Ge substituting for Ga (next to 3 As and 1 P) in CuPt-ordered Ga2PAs (R3m) (1 in 14) was studied in GGA-PBE, where its a-axis lattice constant equals 3.995 Å, its c-axis length equals 19.58 Å, its ⟨d⟩ from the doped site to its 4 NNs equals 2.478 Å and its volumetric strain based on volume per atom equals 1.298 %.

Within r2SCAN meta-GGA, BaNbS3 (P63/mmc, hexagonal) is found to have an a-axis lattice constant of 6.925 Å and a c-axis length of 5.714 Å.

Ag2CuSn (Pmn21, orthorhombic) was studied in GGA-PBEsol, where its a-axis lattice constant equals 4.605 Å, its length of lattice vector b equals 4.978 Å, its c-axis length equals 5.857 Å, its density equals 9.845 g/cc, its mean nearest-neighbour (NN) spacing equals 2.807 Å and its minimum nearest-neighbour distance equals 2.800 Å.

Within r2SCAN meta-GGA, Hf2TiCN2 (P3m1) is found to have an a-axis lattice constant of 3.174 Å and a c-axis length of 7.695 Å.